Q: What does PBEsol, from the optical spectrum give for ZrReBe in Pnma, orthorhombic (wavelength: 450, thickness: 10)?
A: The intraband plasma frequency is 3.61 eV.

Task: estimate the r2SCAN+rVV10, from the optical spectrum result for KMo3S3 in P63/m, hexagonal (wavelength: 633, thickness: 10).
Answer: intraband plasma frequency 1.87 eV

Task: estimate the r2SCAN, from the optical spectrum result for SrIn6Bi in P4/mmm, tetragonal.
Answer: intraband plasma frequency 6.44 eV

Q: What does r2SCAN, from the optical spectrum give for KBa2Ge2Cl in Cmmm, orthorhombic (wavelength: 633, thickness: 10)?
A: The intraband plasma frequency is 1.81 eV.

Q: What does r2SCAN, from the optical spectrum give for LiMg2Pt3Sb3 in P3m1?
A: The intraband plasma frequency is 6.04 eV.

Task: estimate the r2SCAN+rVV10, from the optical spectrum result for BaPtZn4 in P-6m2, hexagonal.
Answer: intraband plasma frequency 4.66 eV

Task: estimate the r2SCAN, from the optical spectrum result for Li3Pd2Bi2 in P-4m2, tetragonal.
Answer: intraband plasma frequency 5.98 eV

Task: estimate the r2SCAN, from the optical spectrum result for AgO in Cccm.
Answer: intraband plasma frequency 2.97 eV